[r2SCAN+rVV10] CaPb3I8, sheet, +0.75% biaxial strain in its plane: electron affinity = 3.55 eV